First-principles data

Within TASK, Ga on Al's site near the interface of Al2O3 on cation-terminated In0.5Ga0.5As(001) (3.3 Å into the amorphous Al2O3 from interface 2, the lower cation-terminated (001) face of In0.5Ga0.5As against Al2O3, at a site bonded to 5 O) (remark: one site in one model; shallow levels aren't counted; includes a wider rearrangement of the stack) is found to have a lowest-energy charge state over the entire In₀.₅Ga₀.₅As bandgap of 0.00 e.